Calculations on tetragonal CsNi<sub>25</sub>Sn<sub>5</sub>Te<sub>10</sub> (space group P4/m, #83) with r2SCAN+rVV10 (remark: the magnetic order is undecided) yield a net spin moment of 0.06 μB/atom.

Calculations on tetragonal Ni<sub>2</sub>Cu<sub>3</sub>Bi (space group P4/nmm, #129) with DFT (r2SCAN) yield a modulus of rigidity (G) of 27 GPa and an E-modulus of 69 GPa.

With DFT (r2SCAN), we obtain for the neutral N vacancy in orthorhombic Be<sub>5</sub>TiN<sub>4</sub> (space group Pmma, #51) (under nitrogen-rich conditions) a formation enthalpy of 4.94 eV.

With r2SCAN+U, we obtain for cubic TiV<sub>2</sub>O<sub>7</sub> (space group Pa-3, #205) a density of 2.76 g/cm³.